Calculated properties

crystal, space group, system, functional, remark, result
rhombohedral GeBi2SeTe3, R3m, -, r2SCAN+rVV10, doubtful, DOS near EF (about ±0.2 eV) 0.168 states/eV per atom
alpha-tin monoxide, -, -, LDA, without LO-TO splitting, ω_max(Γ) 469 1/cm
rutile titanium dioxide, -, +5.4% [110]/[001] shear strain, PET-OMAD-S+D3(BJ) (machine-learned potential), -, frequency of the lowest Γ-point optical mode (negative values denote imaginary frequencies) -60.47 1/cm
trigonal In4GaAlAs6, P3m1, -, PET-MAD-S 1.6 (machine-learned potential), -, single-crystal elastic constant C44 25.03 GPa; νH 0.286; empirically predicted hardness HV 4.465 GPa; longitudinal sound speed in the polycrystalline material 4.337 km/s; transverse acoustic velocity vT in polycrystalline form 2.376 km/s; Debye temperature from elastic constants 264.3 K
trigonal CsRbZrF6, P-3m1, "P-3m1 ordering, 100% unlike pairs", HSE06, -, calculated energy band gap 9.24 eV
trigonal YInN2, P-3m1, in the YScN2 lattice, PET-OMat-S (machine-learned potential), -, frequency of the lowest Γ-point optical mode (negative values denote imaginary frequencies) 67.26 1/cm
Co5NiGe3Si3, Imm2, -, LDA, -, DOS near EF (about ±0.4 eV) 0.781 states/eV per atom; DOS spin polarization near EF -12.23 %; maximum atom-resolved spin moment 0.342 Bohr magnetons
monoclinic PdNiSi2, P21/m, -, PET-OMat-S (machine-learned potential), -, average volume per atom 13.7 Å^3/atom
AgGaOSe, R3m, -, PBE, -, DOS near EF (about ±0.2 eV) 0.231 states/eV per atom
B1 lanthanum monosulfide, -, -, PBE, -, DOS near EF (about ±0.2 eV) 0.588 states/eV per atom; Fermi-surface average of vF 6.770 10⁵ m/s; Voigt–Reuss–Hill shear modulus 40.54 GPa; VRH-averaged elastic modulus E 104.2 GPa; single-crystal elastic constant C11 193.9 GPa; single-crystal elastic constant C12 24.54 GPa
ScGaO3, R-3, -, LDA, -, harmonic average of the effective mass of holes over crystal directions 1.542 m_e
ε-iron monosilicide, -, -0.8% axial strain in the [111] direction, r2SCAN, -, average volume per atom 10.6 Å^3/atom
BN (boron nitride), -, "isolated sheet, in-plane εxx = εyy = +2%", PET-MAD-S 1.6 (machine-learned potential), without LO-TO splitting, ω_max(Γ) 1143 1/cm
trigonal CoCuAl, P3m1, -, EAM (force field), doubtful: it relaxed to a cell whose proportions differ from the given one's by over 8%, single-crystal elastic constant C44 25.54 GPa
rhombohedral IrCoSi4, R-3m, pressurized to 16 GPa, SevenNet-l3i5 (machine-learned potential), -, average volume per atom 12.8 Å^3/atom
B2NP, R3m, -, PBE, -, harmonic average of the effective mass of holes over crystal directions 0.301 m_e; Voigt–Reuss–Hill shear modulus 183.0 GPa; VRH-averaged elastic modulus E 426.9 GPa; single-crystal elastic constant C11 425.3 GPa; single-crystal elastic constant C12 99.34 GPa